{"formula": "intermediate 2 of the SiF₃-Ge(GeH₃)₃ + OH⁻ reaction in water (Si–Ge scission, cluster model of SiGe)", "case": "3 further explicit waters, etchant at 1 mol/L, associative path; at this point: with the bond broken and a new group on the center", "xc": "ωB97M-V/SMD//B3LYP-D4", "intrinsic atomic orbital charge on the central Si [e]": 2.11, "intrinsic atomic orbital charge on the leaving Ge [e]": -0.43, "Si-O Wiberg bond order (new bond)": 0.87}
{"formula": "second intermediate in the aqueous cleavage of the Si-Si bond of Si(SiH3)(OH)2-SiH3 (a cluster model of silicon) by water", "case": "6 further explicit waters, in pure water, associative path; at this point: with the bond broken and a new group on the center", "xc": "ωB97M-V/SMD//B3LYP-D4", "intrinsic atomic orbital charge on the central Si [e]": 1.52, "intrinsic atomic orbital charge on the leaving Si [e]": -0.27}
{"formula": "second intermediate in the aqueous cleavage of the Si-Si bond of SiH3-SiH3 (a cluster model of silicon) by F⁻", "case": "2 further explicit waters, etchant at 1 mol/L, associative path; at this point: with the bond broken and a new group on the center", "xc": "ωB97M-V/SMD//B3LYP-D4", "intrinsic atomic orbital charge on the central Si [e]": 1.08, "intrinsic atomic orbital charge on the leaving Si [e]": -0.31, "Si-F Wiberg bond order (new bond)": 0.60}
{"formula": "third transition state in the aqueous cleavage of the Si-Si bond of SiHF2-SiH3 (a cluster model of silicon) by water (helped by NH3)", "case": "3 further explicit waters, etchant at 1 mol/L, associative path; at this point: 2 H transfers", "xc": "ωB97M-V/SMD//B3LYP-D4", "intrinsic atomic orbital charge on the central Si [e]": 1.78, "intrinsic atomic orbital charge on the leaving Si [e]": -0.05}
{"formula": "fourth transition state in the aqueous cleavage of the Si-Ge bond of Si(GeH3)(OH)2-GeH3 (a cluster model of SiGe) by HF with HCl", "case": "3 further explicit waters, etchant at 1 mol/L, its parts already together, associative path; at this point: 2 H transfers", "xc": "ωB97M-V/SMD//B3LYP-D4", "intrinsic atomic orbital charge on the central Si [e]": 1.60, "intrinsic atomic orbital charge on the leaving Ge [e]": -0.17}
{"formula": "the third intermediate in the aqueous cleavage of the Si-Ge bond of Si(OH)F2-GeH3 (a cluster model of SiGe) by F⁻", "case": "3 further explicit waters, etchant at 1 mol/L, associative path; at this point: with the bond broken and a new group on the center", "xc": "ωB97M-V/SMD//B3LYP-D4", "intrinsic atomic orbital charge on the central Si [e]": 2.06, "intrinsic atomic orbital charge on the leaving Ge [e]": -0.35}
{"formula": "the fourth transition state in the aqueous cleavage of the Si-Si bond of SiH3-SiH3 (a cluster model of silicon) by F⁻", "case": "2 further explicit waters, etchant at 1 mol/L, associative path; at this point: H transfer", "xc": "ωB97M-V/SMD//B3LYP-D4", "intrinsic atomic orbital charge on the central Si [e]": 1.05, "intrinsic atomic orbital charge on the leaving Si [e]": -0.10}
{"formula": "second intermediate in the aqueous cleavage of the Si-Si bond of SiHF-Si on an edge of a ten-atom cage cut from silicon and capped with H, as on a (100) face (a cluster model of silicon) by water (helped by H3PO4)", "case": "3 further explicit waters, etchant at 1 mol/L, associative path; at this point: with the bond broken and a new group on the center", "xc": "ωB97M-V/SMD//B3LYP-D4", "intrinsic atomic orbital charge on the central Si [e]": 1.29, "intrinsic atomic orbital charge on the leaving Si [e]": -0.36, "Si-O Wiberg bond order (new bond)": 0.76}